## Sn adatom on a free-standing 1H-TaS2 monolayer containing a single top-layer S vacancy, binding site reached from above the sheet
rev-vdW-DF2 results
closest Sn–S distance: 2.81 angstrom